{"formula": "Mg3 Nd1 Pt2", "sg": "P6/mmm, No. 191", "case": "partner: Mg(0001)", "xc": "r2SCAN+rVV10", "r2SCAN+rVV10 work of adhesion Wad with Mg(0001) [J/m²]": 1.94, "ratio of work of adhesion to work of cohesion for the interface with Mg(0001) (DFT, r2SCAN+rVV10)": 1.37}
{"formula": "D019 YAl3", "sg": "P63/mmc", "xc": "r2SCAN+rVV10", "r2SCAN+rVV10 work of adhesion Wad with Mg(0001) [J/m²]": 1.96, "interface energy with Mg(0001) (r2SCAN+rVV10) [J/m²]": 0.30, "ratio of work of adhesion to work of cohesion for the interface with Mg(0001) (DFT, r2SCAN+rVV10)": 1.38}
{"formula": "D022 TiAl3", "sg": "I4/mmm", "case": "partner: Mg(0001)", "xc": "r2SCAN+rVV10", "r2SCAN+rVV10 work of adhesion Wad with Mg(0001) [J/m²]": 1.79, "ratio of work of adhesion to work of cohesion for the interface with Mg(0001) (DFT, r2SCAN+rVV10)": 1.26, "interface energy with Mg(0001) (r2SCAN+rVV10) [J/m²]": 0.72}
{"formula": "Sc2InO", "sg": "P63/mmc", "case": "partner: Mg(0001)", "xc": "r2SCAN+rVV10", "r2SCAN+rVV10 work of adhesion Wad with Mg(0001) [J/m²]": 1.18}